Simulation summary

When trigonal Cu₂InGaO₄ (space group #164) is calculated with DFT (PBE), the calculated width of the largest electronic gap close to E_F is 0.550 eV and the calculated occupied-unoccupied gap is 0.550 eV. When the point defect Co_Cu in NiAs-type SnCu (site fraction 1/16) is calculated with DFT (PBEsol), the D(E) averaged from about 0.4 eV below to about 0.4 eV above E_F is 0.329 states/eV per atom. When the rhombohedral SrZrO₂(112̄0) surface (space group #160) (7.3 Å thin film) is calculated with r2SCAN meta-GGA, the electron affinity is 2.47 eV. When the InSb(110) surface (13.8 Å thin film) is calculated with revPBE (remark: doubtful: it includes the strain energy of another functional's geometry), the surface energy is 0.31 J/m². When the trigonal Sn₃SeTe₂(101̄0) surface (space group #164) (15.1 Å thin film) is calculated with DFT (PBEsol), the surface energy is 0.39 J/m². We ran DFT (PBE) on the orthorhombic Nb₂CN(100) surface (space group #44) (4.5 Å thin film) and found that its D(E) averaged from about 0.2 eV below to about 0.2 eV above E_F is 0.731 states/eV per atom. When the tetragonal Ir₂Pd(100) surface (space group #139) (6.9 Å thin film) is calculated with DFT (PBEsol), the workfunction is 4.94 eV. When B2 TiRu (space group Pm-3m) is calculated with DFT (PBEsol), the D(E) averaged from about 0.4 eV below to about 0.4 eV above E_F is 0.290 states/eV per atom.